Simulation summary

At the DFT (r2SCAN) level, BaBr₂Cl₄ (space group P2/m, #10) shows a formation energy of -1.27 eV/atom.
According to DFT (r2SCAN), Tl₁₂PdLa₄ (space group Im-3m, #229) has a formation energy of -0.42 eV/atom.
At the DFT (r2SCAN) level, NaBaP (space group P4/nmm) shows an electronic permittivity of 7.65, a lowest optical vibration at Γ of 69 cm⁻¹, a highest vibration at Γ, with the longitudinal shift of 261 cm⁻¹ and a mean frequency of the polar vibrations of 120 cm⁻¹.
According to DFT (r2SCAN), Ca2RuH6 (space group Fm-3m) has a magnetic moment of 0.00 μB/atom.